Crystal; Space group; System; Method; Remark; Result
TiAl (titanium aluminide); P4/mmm; Nᵢ migration; RPBE on rescaled r2SCAN geometries; "not checked against measurements; run without spin, though r2SCAN would give the crystal moments; reaching this path from the most stable site may cost more"; "diffusion barrier in the (001) plane without zero-point correction 1.98 eV; activation energy for migration in the (001) plane including r2SCAN zero-point energy 1.95 eV"
vacancy-compensated Gd-doped Pca2₁ HfO₂, Gd on 6.25% of cation sites and vacancies on 1.56% of O sites; -; (111) film at +3% biaxial strain, one quasi-random Hf30Gd2O63 cell; r2SCAN+rVV10; not checked against measurements; "unit-cell parameter a 5.317 angstrom; cell length b 5.107 angstrom; unit-cell parameter c 5.121 angstrom"
loss of one F atom from adsorbed BF₂ to the W(110) surface, leaving BF* and F*; -; -; RPBE//rev-vdW-DF2; -; forward barrier Ea,fwd, referenced to the adsorbed reactant 0.39 eV
InP(100)-(2×2), ending in P dimers with one H each; -; etch step *In + *PH + HF(g) + HF(g) → *In-F + *PH-H + HF(g) (HF splitting its H-F bond over In and PH, with a second HF as the proton's relay), 1.39 nm² cell; RPBE//r2SCAN+rVV10; not checked against measurements; "Ea from the adsorbed state 0.88 eV; TS energy relative to separated reactants 0.35 eV; activation energy of the reverse reaction, measured from an intermediate 0.81 eV"